At the rev-vdW-DF2 level, an ordered monolayer of the carboxylic acid C12H24O2 (R-COOH → RCOO* + H*, R = undecyl, H* on a surface anion) on bare monoclinic HfO2(-111) (2.29 molecules per nm², 1 per cell) (remark: this kind of calculation missed its lab check; such changes were mostly too negative) shows a change in work function after coating, taken as the vacuum-level step with band bending neglected of -1.46 eV. According to rev-vdW-DF2, an ordered monolayer of the amine C12H27N (R-NH2 → RNH2*, R = dodecyl) on bare Mo(110) surface (3.58 molecules per nm², 1 per cell) (remark: this kind of calculation missed its lab check; such changes were mostly too negative) has a ΔWF upon coating of -2.32 eV.